Simulation summary

Within DD-RSH-CAM, C_O in anhydrite (anhydrous calcium sulfate) (8f (0, 0.2, 0.58)) is found to have a (2+/1+) level relative to the valence band maximum of 3.61 eV, a (2+/1+) level's depth below the conduction band minimum of 7.22 eV, a (1+/0) level relative to the valence band maximum of 4.86 eV, a donor ionization energy (1+/0) of 5.97 eV, an acceptor ionization energy (0/1-) of 6.58 eV and a (0/1-) level's depth below the conduction band minimum of 4.25 eV.
Within HSE06, interstitial H in stibioclaudetite (SbAsO3) (P21/c) is found to have a (1+/1-) level relative to the valence band maximum of 3.18 eV and a (1+/1-) level's depth below the conduction band minimum of 1.32 eV.